When the (112̄0) facet of trigonal Au₅CuSn₆ (P3̄1m) (thickness t = 3.7 Å) is calculated with HSE06 hybrid DFT (remark: doubtful: it includes the strain energy of another functional's geometry), the surface energy γ is 0.5 J/m2.
We ran BLYP on the (001) facet of tetragonal Al₂AuCu₃ (I4₁/amd) (thickness t = 23.0 Å) (remark: doubtful: it includes the strain energy of another functional's geometry) and found that its surface energy γ is 1.2 J/m2.
We ran r2SCAN+SOC on the (110) facet of tetragonal AlLa₃Zn₂ (P4/mmm) (thickness t = 7.8 Å) and found that its surface energy γ is 0.9 J/m2.
When the (100) surface of SrPtAl2Si (I4mm) (6.3 Å film) is calculated with SCAN+rVV10 (remark: doubtful: it includes the strain energy of another functional's geometry), the surface energy γ is 1.4 J/m2.
We ran r2SCAN+SOC on the (010) surface of TaRhP (Pnma) (5.6 Å film) (remark: doubtful: it includes the strain energy of another functional's geometry) and found that its surface energy γ is 2.2 J/m2.
When the (010) facet of monoclinic CdMg₂O₃ (Cc) (thickness t = 5.0 Å) is calculated with MACE-MPA-0 (machine-learned potential), the surface energy γ is 1.1 J/m2.
We ran HSE03 on the (100) surface of SrPd2Al (Pmmn) (8.6 Å film) (remark: doubtful: it includes the strain energy of another functional's geometry) and found that its surface energy γ is 1.0 J/m2.
When the (110) surface of PdAuSn (I4mm) (10.0 Å film) is calculated with r2SCAN+SOC (remark: doubtful: it includes the strain energy of another functional's geometry), the surface energy γ is 0.5 J/m2.